[harmonic transition-state theory on RPBE//rev-vdW-DF2] CH3CH2I* dissociation to CH3CHI* and H* on the PhEt-covered Ru(0001) surface (1.3 PhEt/nm²), 1.59 nm² cell, PhEt: ethylbenzene (remark: further bonds break past the saddle): log10 of the forward rate constant in s⁻¹ (200 °C) = -1.8, log10 of the forward rate constant in s⁻¹ (300 °C) = 0.8, log10 of the forward rate constant in s⁻¹ (400 °C) = 2.6
[harmonic transition-state theory on rev-vdW-DF2] CCHCHCHCC(ads) → CCHCHCHC(ads) + C(ads) on Rh(100) (remark: this method missed its lab check on barriers): log10 of the forward rate constant in s⁻¹ (200 °C) = 1.9, log10 of the forward rate constant in s⁻¹ (300 °C) = 3.9, log10 of the forward rate constant in s⁻¹ (400 °C) = 5.3, log10 of the backward rate constant in s⁻¹ (300 °C, per site at unit coverages) = -1.8
[harmonic transition-state theory on optB88-vdW//rev-vdW-DF2] the reaction Al(CH3CH(CH2)CH3)2(CH3)* → Al(CH3CH(CH2)CH3)2* + CH3* on Al-terminated D023-ZrAl3(110) (remark: the same calculation in rev-vdW-DF2 missed its lab check on barriers): log10 of the forward rate constant in s⁻¹ (200 °C) = 12.6, log10 of the forward rate constant in s⁻¹ (300 °C) = 12.7, log10 of the forward rate constant in s⁻¹ (400 °C) = 12.7, log10 of the backward rate constant in s⁻¹ (300 °C, per site at unit coverages) = 10.4, log10 of the reaction probability per collision from the gas (300 °C) = 0.0
[harmonic transition-state theory on RPBE//rev-vdW-DF2] bond scission of adsorbed CH3N(CH3)CH2CH(O)N(CH3)CH3 that gives CH3N(CH3)CH2CHN(CH3)CH3* and O* on cobalt (0001): log10 of the forward rate constant in s⁻¹ (200 °C) = 8.3, log10 of the forward rate constant in s⁻¹ (300 °C) = 9.2, log10 of the forward rate constant in s⁻¹ (400 °C) = 9.9, log10 of the backward rate constant in s⁻¹ (300 °C, per site at unit coverages) = 10.2
[harmonic transition-state theory on optB88-vdW//rev-vdW-DF2] elementary step MoO2Br2* → MoOBr2* + O* on the Si termination of Mo3Si(110) at 14.8 nm⁻² H precoverage, A = 1.35 nm² (remark: the same calculation in rev-vdW-DF2 missed its lab check on clean surfaces' barriers; the layer rearranges into a higher form than its reference, and a lower one may exist; the barrier may be too high, as the path starts above the reactants' lowest state; may be too fast, as any rise to the separated fragments isn't counted): log10 of the forward rate constant in s⁻¹ (200 °C) = -0.4, log10 of the forward rate constant in s⁻¹ (300 °C) = 2.0, log10 of the forward rate constant in s⁻¹ (400 °C) = 3.7
[harmonic transition-state theory on optB88-vdW//rev-vdW-DF2] reaction MoCp2Cl2* → MoCpCl2* + (Cp)* on Mo(110) precovered with 5.7 CH3 per nm², A = 1.75 nm² (remark: the same calculation in rev-vdW-DF2 missed its lab check on clean surfaces' barriers; an adsorbed state may be short-lived; no saddle, and the path may rise further; may be too fast, as any rise to the separated fragments isn't counted): log10 of the forward rate constant in s⁻¹ (200 °C) = 7.0, log10 of the forward rate constant in s⁻¹ (300 °C) = 8.1, log10 of the forward rate constant in s⁻¹ (400 °C) = 9.0
[harmonic transition-state theory on RPBE//rev-vdW-DF2] the reaction Al(N(CH3)2)3* + RuCl4* → Al(N(CH3)2)3Cl* + RuCl3* on Al/Ru-terminated RuAl(110) (remark: further bonds break past the saddle): log10 of the forward rate constant in s⁻¹ (200 °C, per site at unit coverages) = 3.0, log10 of the forward rate constant in s⁻¹ (300 °C, per site at unit coverages) = 4.9, log10 of the forward rate constant in s⁻¹ (400 °C, per site at unit coverages) = 6.3, log10 of the backward rate constant in s⁻¹ (300 °C, per site at unit coverages) = 12.6
[harmonic transition-state theory on optB88-vdW//rev-vdW-DF2] decomposition of surface-bound CH3NH to surface-bound CH3 and NH on aluminum-terminated NiAl(100) (remark: the same calculation in rev-vdW-DF2 missed its lab check on barriers): log10 of the forward rate constant in s⁻¹ (200 °C) = -7.2, log10 of the forward rate constant in s⁻¹ (300 °C) = -3.4, log10 of the forward rate constant in s⁻¹ (400 °C) = -0.8, log10 of the backward rate constant in s⁻¹ (300 °C, per site at unit coverages) = -10.1
[harmonic transition-state theory on optB88-vdW//rev-vdW-DF2] dissociation of adsorbed HCOOH to adsorbed HCO and OH on the Ir(111) surface with CO preadsorbed at a coverage of 7.8 nm⁻², A = 1.03 nm² (remark: the same calculation in rev-vdW-DF2 missed its lab check on clean surfaces' barriers; the layer rearranges into a higher form than its reference, and a lower one may exist): log10 of the forward rate constant in s⁻¹ (200 °C) = 4.9, log10 of the forward rate constant in s⁻¹ (300 °C) = 6.1, log10 of the forward rate constant in s⁻¹ (400 °C) = 7.0, log10 of the backward rate constant in s⁻¹ (300 °C, per site at unit coverages) = 10.0
[harmonic transition-state theory on optB88-vdW//rev-vdW-DF2] the reaction Cu(hfac)(cod)* → Cu(cyclo[CCH2CH2CHCHCH2CH2CH])(hfac)* + H* on Al-terminated θ-CuAl2(001) precovered with 15.9 Al per nm², 1.83 nm² cell, cod: 1,5-cyclooctadiene, hfac: hexafluoroacetylacetonate (remark: the same calculation in rev-vdW-DF2 missed its lab check on clean surfaces' barriers; the surface itself rearranges; may be too fast, as any rise to the separated fragments isn't counted): log10 of the forward rate constant in s⁻¹ (200 °C) = -3.4, log10 of the forward rate constant in s⁻¹ (300 °C) = -0.6, log10 of the forward rate constant in s⁻¹ (400 °C) = 1.3, log10 of the reaction probability per collision from the gas (300 °C) = 0.0
[harmonic transition-state theory on r2SCAN+rVV10//rev-vdW-DF2] surface reaction CH2C(CH2)NH2_ads → CH2C(CH2)NH_ads + H_ads on NiSi(010) terminated by both Ni and Si atoms (axis convention b < a < c) (remark: the same calculation in rev-vdW-DF2 missed its lab check on barriers): log10 of the forward rate constant in s⁻¹ (200 °C) = 5.3, log10 of the forward rate constant in s⁻¹ (300 °C) = 6.6, log10 of the forward rate constant in s⁻¹ (400 °C) = 7.5, log10 of the backward rate constant in s⁻¹ (300 °C, per site at unit coverages) = 1.9
[harmonic transition-state theory on r2SCAN+rVV10//rev-vdW-DF2] reaction Al(CH3CH(CH2)CH3)3* → Al(CH3CH(CH2)CH3)2* + CH3CH(CH2)CH3* on Al/Sc-terminated Al3Sc(111) precovered with 15.3 Al per nm², A = 2.03 nm² (remark: the same calculation in rev-vdW-DF2 missed its lab check on clean surfaces' barriers; the surface itself rearranges; an adsorbed state may be short-lived; the layer rearranges into a higher form than its reference, and a lower one may exist; no saddle, as the path falls straight to the products; may be too fast, as any rise to the separated fragments isn't counted): log10 of the forward rate constant in s⁻¹ (200 °C) = 12.5, log10 of the forward rate constant in s⁻¹ (300 °C) = 12.4, log10 of the forward rate constant in s⁻¹ (400 °C) = 12.4
[harmonic transition-state theory on r2SCAN+rVV10//rev-vdW-DF2] decomposition of Al(CH3)2* to Al(CH3)* + CH3* on the (110) face of RhAl terminated by both aluminum and rhodium and carrying 9.9 Al adatoms per square nanometer, A = 1.01 nm² (remark: the same calculation in rev-vdW-DF2 missed its lab check on clean surfaces' barriers; the saddle is mainly another motion than the bond's breaking): log10 of the forward rate constant in s⁻¹ (200 °C) = 12.7, log10 of the forward rate constant in s⁻¹ (300 °C) = 12.7, log10 of the forward rate constant in s⁻¹ (400 °C) = 12.7, log10 of the backward rate constant in s⁻¹ (300 °C, per site at unit coverages) = 2.1
[harmonic transition-state theory on RPBE//rev-vdW-DF2] reaction HfHCp(NH)* → HfCp(NH)* + H* on Hf/N-terminated HfN(100): log10 of the forward rate constant in s⁻¹ (200 °C) = 1.2, log10 of the forward rate constant in s⁻¹ (300 °C) = 3.3, log10 of the forward rate constant in s⁻¹ (400 °C) = 4.8, log10 of the backward rate constant in s⁻¹ (300 °C, per site at unit coverages) = 8.5
[harmonic transition-state theory on r2SCAN+rVV10//rev-vdW-DF2] reaction Co(iPr-amd)2* → Co(CH3CH(CH2)NC(CH3)NCH(CH3)CH3)(iPr-amd)* + H* on Co/Si-terminated CoSi(100) precovered with 0.6 iPr-amd per nm², 1.56 nm² cell, iPr-amd: N,N'-diisopropylacetamidinate (remark: the same calculation in rev-vdW-DF2 missed its lab check on clean surfaces' barriers; the energy of spin polarization is rev-vdW-DF2's; an adsorbed state may be short-lived; the barrier may be far too high, as the path may not begin at the reactant's lowest pose; the slab's lower magnetic state isn't used; may be too fast, as any rise to the separated fragments isn't counted; may be off by tenths of an eV, from the treatment of spin; may be bound too weakly, as this method favours another spin): log10 of the forward rate constant in s⁻¹ (200 °C) = -1.2, log10 of the forward rate constant in s⁻¹ (300 °C) = 1.1, log10 of the forward rate constant in s⁻¹ (400 °C) = 2.6
[harmonic transition-state theory on r2SCAN+rVV10//rev-vdW-DF2] the reaction CuCl* + Al* → AlCl* + Cu* on Al/Cu-terminated η2-CuAl(001) (axes b < c < a) (remark: the same calculation in rev-vdW-DF2 missed its lab check on barriers; the saddle is only one stage's, and another may be higher; DFT didn't follow the whole path): log10 of the forward rate constant in s⁻¹ (200 °C, per site at unit coverages) = 5.2, log10 of the forward rate constant in s⁻¹ (300 °C, per site at unit coverages) = 6.6, log10 of the forward rate constant in s⁻¹ (400 °C, per site at unit coverages) = 7.5, log10 of the backward rate constant in s⁻¹ (300 °C, per site at unit coverages) = 10.7
[harmonic transition-state theory on RPBE//rev-vdW-DF2] reaction TiCpCl3* + H* → TiCl3* + CpH* on Si/Ti-terminated Ti5Si3(0001) (remark: the program warned about an electronic state; a much lower path may exist; DFT didn't follow the whole path): log10 of the forward rate constant in s⁻¹ (200 °C, per site at unit coverages) = -15.8, log10 of the forward rate constant in s⁻¹ (300 °C, per site at unit coverages) = -10.7, log10 of the forward rate constant in s⁻¹ (400 °C, per site at unit coverages) = -7.0, log10 of the backward rate constant in s⁻¹ (300 °C, per site at unit coverages) = -10.0